Relaxed structures from a DFT study of these cases:
- solid Os(C11H16)(acac)2 (C11H16 has SMILES CC1=CCC2CC1CC=C2C); molecular crystal, hypothetical packing copied from the Ru analogue
- gaseous Os(C11H16)(acac)2 (C11H16 has SMILES CC1=CCC2CC1CC=C2C); hypothetical packing copied from the Ru analogue

They can include metastable forms, forms that only their symmetry keeps from distorting, and reference structures, such as a clean host or a free molecule. Many lattices were held, and may come from another functional.

The crystal (OsC21H30O4), relaxed in rev-vdW-DF2 with the lattice free:
{"group": "C2/c", "cell": {"a": 29.14, "b": 10.146, "c": 14.868, "beta": 116.84}, "sites": [["C", "8f", 0.0118, 0.3579, 0.1218], ["C", "8f", 0.0269, 0.2603, 0.4477], ["C", "8f", 0.0278, 0.1306, 0.4152], ["C", "8f", 0.0574, 0.1051, 0.9295], ["C", "8f", 0.0632, 0.0328, 0.4708], ["C", "8f", 0.0824, 0.3501, 0.7779], ["C", "8f", 0.0883, 0.1196, 0.7181], ["C", "8f", 0.1111, 0.0173, 0.2476], ["C", "8f", 0.1139, 0.2319, 0.7771], ["C", "8f", 0.1547, 0.4993, 0.1267], ["C", "8f", 0.1572, 0.3581, 0.1599], ["C", "8f", 0.1661, 0.218, 0.8724], ["C", "8f", 0.167, 0.3475, 0.5075], ["C", "8f", 0.1697, 0.4712, 0.5517], ["C", "8f", 0.1697, 0.0007, 0.8016], ["C", "8f", 0.1818, 0.3333, 0.4233], ["C", "8f", 0.1819, 0.0735, 0.8999], ["C", "8f", 0.1869, 0.0809, 0.7337], ["C", "8f", 0.2043, 0.2139, 0.757], ["C", "8f", 0.2076, 0.2815, 0.8503], ["C", "8f", 0.2078, 0.0013, 0.1761], ["H", "8f", 0.0019, 0.1033, 0.1595], ["H", "8f", 0.0085, 0.4317, 0.3546], ["H", "8f", 0.03, 0.4126, 0.0822], ["H", "8f", 0.036, 0.1654, 0.96], ["H", "8f", 0.0364, 0.1073, 0.8467], ["H", "8f", 0.0415, 0.3105, 0.1897], ["H", "8f", 0.0464, 0.1258, 0.6729], ["H", "8f", 0.047, 0.3586, 0.7062], ["H", "8f", 0.0715, 0.3407, 0.8399], ["H", "8f", 0.0954, 0.1501, 0.954], ["H", "8f", 0.0979, 0.0658, 0.2987], ["H", "8f", 0.0989, 0.0797, 0.18], ["H", "8f", 0.1041, 0.4426, 0.7897], ["H", "8f", 0.1205, 0.3296, 0.159], ["H", "8f", 0.1469, 0.3149, 0.3522], ["H", "8f", 0.1613, 0.0263, 0.9381], ["H", "8f", 0.1633, 0.2692, 0.9355], ["H", "8f", 0.1656, 0.2907, 0.1115], ["H", "8f", 0.1804, 0.0781, 0.1308], ["H", "8f", 0.1833, 0.4467, 0.0229], ["H", "8f", 0.1876, 0.3472, 0.2379], ["H", "8f", 0.1893, 0.0959, 0.3169], ["H", "8f", 0.2009, 0.422, 0.4141], ["H", "8f", 0.2011, 0.3882, 0.837], ["H", "8f", 0.2071, 0.2472, 0.4369], ["H", "8f", 0.2167, 0.0594, 0.6247], ["H", "8f", 0.2234, 0.0693, 0.9524], ["H", "8f", 0.2306, 0.2494, 0.7276], ["H", "8f", 0.2433, 0.0504, 0.2304], ["H", "8f", 0.2462, 0.2688, 0.9149], ["O", "8f", 0.0582, 0.3066, 0.5346], ["O", "8f", 0.102, 0.045, 0.5587], ["O", "8f", 0.1393, 0.4191, 0.6743], ["O", "8f", 0.151, 0.241, 0.5308], ["Os", "8f", 0.126, 0.2189, 0.6404]]}

A free molecule (21 C, 30 H, 4 O and 1 Os atoms), relaxed in rev-vdW-DF2:
56
pbc="F F F"
H -2.512 -3.092 -1.918
H -0.976 3.326 -2.745
H 0.307 -2.641 -3.803
H -0.721 -1.288 -4.3
H -1.455 -2.895 -3.986
H -3.79 -3.472 -0.043
H -3.958 -2.018 0.99
H -2.879 -3.329 1.494
H -3.602 2.862 -0.603
H -3.852 1.594 -1.815
H -3.266 3.211 -2.326
H 2.168 2.137 -3.383
H 2.408 3.361 -2.124
H 1.2 3.645 -3.419
H 2.581 -1.216 -1.469
H 3.976 -1.19 -0.347
H 3.34 0.331 -1.024
H -1.404 1.017 3.787
H -1.944 -0.425 2.89
H -2.081 1.182 2.137
H 2.923 -1.006 3.363
H 2.439 0.647 3.807
H -0.2 -2.385 2.252
H 1.49 -2.663 2.732
H 2.322 2.407 2.364
H 2.328 2.243 0.594
H 3.764 0.447 1.571
H 0.415 -0.727 4.017
H 1.241 -2.479 0.124
H -0.114 2.403 1.383
O -0.028 -0.884 -1.815
O -1.445 -1.303 0.691
O -1.687 0.999 -0.479
O 1.134 1.323 -1.106
C -1.859 -2.366 -1.433
C -0.732 2.54 -2.031
C -0.854 -1.78 -2.22
C -2.108 -2.094 -0.083
C -1.798 1.957 -1.327
C 0.619 2.194 -1.908
C -0.685 -2.184 -3.662
C -3.255 -2.779 0.617
C -3.207 2.445 -1.544
C 1.648 2.886 -2.766
C 3.052 -0.66 -0.645
C -1.452 0.553 2.784
C 2.29 -0.153 3.062
C 0.806 -1.939 2.248
C 2.017 1.749 1.527
C 2.668 0.367 1.672
C 0.827 -0.602 3.001
C 1.244 -1.637 0.832
C 0.522 1.518 1.53
C 2.134 -0.556 0.552
C -0.05 0.416 2.234
Os 0.052 -0.003 0.07
